DFT results

DFT-PBEsol run on rhombohedral RuCoNi2(11-20) surface (R-3m, rhombohedral), 6.3 Å film finished: mean distance to the nearest neighbour = 2.375 Å, distance between the film's outermost nuclei = 4.977 Å, shortest distance between two atoms = 2.290 Å
rVV10 run on InSb3S6 (P21/m), sheet, 2 layers finished: mean distance to the nearest neighbour = 2.560 Å, height between the outermost atoms = 21.22 Å
DFT-r2SCAN run on TiNi4Cu3 (I4/mmm), (100) surface, 9.1 Å film finished: mean distance to the nearest neighbour = 2.439 Å, distance between the film's outermost nuclei = 7.436 Å, shortest distance between two atoms = 2.367 Å
DFT-r2SCAN run on hexagonal NbSi2(11-20) surface, 8.7 Å film finished: mean distance to the nearest neighbour = 2.545 Å, distance between the film's outermost nuclei = 7.141 Å, shortest distance between two atoms = 2.500 Å
DFT-r2SCAN run on tetragonal BaCa(100) surface (P4/nmm, tetragonal), 9.3 Å film finished: mean distance to the nearest neighbour = 4.028 Å, distance between the film's outermost nuclei = 7.513 Å, shortest distance between two atoms = 3.916 Å
DFT-PBEsol run on BaCu2Al, (10-10) film, about 7 Å thick (on the ordered crystal's own axes), with Co for the outermost Cu finished: mean distance to the nearest neighbour = 2.481 Å, height between the outermost atoms = 6.348 Å, distance from a replaced site to the nearest atom of the rest of the film = 2.317 Å
DFT-r2SCAN run on Zr3C (R-3m), (11-20) surface, 4.9 Å film finished: mean distance to the nearest neighbour = 2.386 Å, distance between the film's outermost nuclei = 3.145 Å, shortest distance between two atoms = 2.137 Å
HSE06+D3 run on SnGeS2Se2 (Cm), sheet, 2 layers finished: mean distance to the nearest neighbour = 2.493 Å, height between the outermost atoms = 9.159 Å, mean spacing of the layers = 6.197 Å